* Cu2MgSiSe4 (space group Pmn21): PBEsol (remark: doubtful) mean high-frequency relative permittivity 8.397, long-wavelength index of refraction (isotropic average) 2.898
* CaMgCd2Se4 (space group P2/m): PBEsol (remark: doubtful) mean high-frequency relative permittivity 8.573, long-wavelength index of refraction (isotropic average) 2.928
* RbCsSiH6 (space group F-43m): r2SCAN mean high-frequency relative permittivity 2.862, long-wavelength index of refraction (isotropic average) 1.692, Δn (ne − no) 0.000
* SnCdNa2Se4 (space group I-4): r2SCAN+D3(BJ) mean high-frequency relative permittivity 4.807, long-wavelength index of refraction (isotropic average) 2.192
* LiSrSb (space group P4/nmm): PBEsol (remark: doubtful) mean high-frequency relative permittivity 11.62, Tr(κL)/3 at 300 K 5.913 W/(m K), κ_lat ⊥ c at 300 K 6.544 W/(m K), lattice thermal conductivity parallel to c (300 K) 4.652 W/(m K), Tr(κL)/3 at 300 K with zero isotopic mass variance 6.082 W/(m K), long-wavelength index of refraction (isotropic average) 3.408
* Pb4SrBaTe6 (space group C2/m), -3.6% uniaxial strain along [010]: PBEsol (remark: doubtful) mean high-frequency relative permittivity 16.06, long-wavelength index of refraction (isotropic average) 4.008
* CdKSbCl6 (space group P312): LDA mean high-frequency relative permittivity 3.345, long-wavelength index of refraction (isotropic average) 1.829, Δn (ne − no) -0.191
* CaKClBr2 (space group Cmcm): PBEsol mean high-frequency relative permittivity 3.038, long-wavelength index of refraction (isotropic average) 1.743
* stannic oxide (space group C2/m): SOGGA11 mean high-frequency relative permittivity 3.486, long-wavelength index of refraction (isotropic average) 1.867 [measured: SnO2 (P42/mnm): refractive index 2 (mean index); SnO2 (rutile, P42/mnm): electronic permittivity 4]
* Al4NP2As (space group Pmm2), -1% uniaxial strain along [001]: PBEsol (remark: doubtful) mean high-frequency relative permittivity 9.206, long-wavelength index of refraction (isotropic average) 3.034
* Ta2LiKO6 (space group Fm-3m): r2SCAN mean high-frequency relative permittivity 4.799, long-wavelength index of refraction (isotropic average) 2.191, Δn (ne − no) 0.000
* LaNa2RbI6 (space group R3): r2SCAN+D3(BJ) mean high-frequency relative permittivity 3.206, long-wavelength index of refraction (isotropic average) 1.791, Δn (ne − no) -0.002
* zinc tantalate (space group C2): r2SCAN mean high-frequency relative permittivity 4.179, long-wavelength index of refraction (isotropic average) 2.044
* K2AsBr5 (space group C2): r2SCAN+D3(BJ) mean high-frequency relative permittivity 2.893, long-wavelength index of refraction (isotropic average) 1.701
* Y4SiGe3O14 (space group Pm): PBEsol mean high-frequency relative permittivity 3.588, long-wavelength index of refraction (isotropic average) 1.894
* Zn4SSe2Te (space group P-4m2): GAM (remark: doubtful) mean high-frequency relative permittivity 7.091, long-wavelength index of refraction (isotropic average) 2.663